Simulation summary

r²SCAN run on S diffusion along the Σ9 (221)[1-10] STGB in fcc Cu (remark: this method missed its lab check) finished: diffusion barrier of the S_CuV_Cu pair along [1-10] = 0.31 eV, diffusion barrier of the S_CuV_Cu pair along [11-4] = 0.63 eV, E_m(S_i) along [1-10], interstitial or interstitialcy = 0.50 eV, E_m(S_i) along [11-4], interstitial or interstitialcy = 0.99 eV